- diffusion of H within the plane of the Σ3 (111)/[1-10] symmetric tilt GB of FCC Cu: DFT-PBEsol (remark: the same calculation in r2SCAN missed its lab check) energy difference between substitutional H and the most stable state of H there 1.02 eV, excess energy of H on an interstitial site over the most favorable H configuration there 0.00 eV
- H diffusion along the coherent interface of Ir(111) with Ru(0001), matched at 1:1 surface cells, rotated by 0°, Ru strained by 0.5% and 0.5%: DFT-PBEsol (remark: the same calculation in r2SCAN missed its lab check; an idealized interface) energy difference between substitutional H and the most stable state of H there 1.36 eV
- H diffusion along the coincidence interface of Ru(0001) with N-terminated wurtzite AlN(000-1), matched at 4:3 surface cells, rotated by 30°, AlN strained by 0.5% and 0.5%: DFT-r2SCAN (remark: this method missed its lab check; an idealized interface) energy difference between substitutional H and the most stable state of H there 0.62 eV, excess energy of H on an interstitial site over the most favorable H configuration there 0.00 eV